Computed values

According to HSE, Au6MgCu7 (Amm2) (remark: doubtful: it includes the strain energy of another functional's geometry) has an Au3Mg4–Au3Cu4 mixing energy (I4/mmm endmembers as reference) of -3.930 meV atom⁻¹.